DFT results

formula	symmetry	system	functional	remark	result	observed
TiTe2	-	sheet, two layers, parallel, Te over Ti	PBE+D3(BJ)	-	WF 4.79 eV	-
tantalum tungsten sulfide TaWS₄	#187	-	rev-vdW-DF2	-	volume per atom 18.6 Å³ per atom	-
Al-Sn compound Al₃Sn	#139	-	PET-OMat-S (machine-learned potential)	-	volume per atom 19.7 Å³ per atom	-
Hf₂S₂TeSe	#8	1/1 superlattice	r2SCAN+rVV10	-	average DOS within approximately ±0.4 eV of the Fermi level 0.090 states/eV per atom	-
Ge₄S₂TeSe	#6	2/2 superlattice	PBEsol	doubtful: the gap is so narrow that the bands may be inverted	hole conductivity effective mass (directional harmonic mean) 0.087 mₑ	-
GaPO₄	#82	-	SevenNet-0+D3(BJ) (machine-learned potential)	-	ΔE_f -2.17 eV/atom	GaPO4 (trigonal, P3121): formation enthalpy -1413 kJ/mol
WMoSeSTe2	P3m1	2 + 2 superlattice	MACE-MPA-0+D3(BJ) (machine-learned potential)	-	volume per atom 21.6 Å³ per atom	-
Pt-Ni-Cu compound PtNi₂Cu	#156	-	EAM (force field)	-	volume per atom 11.9 Å³ per atom	-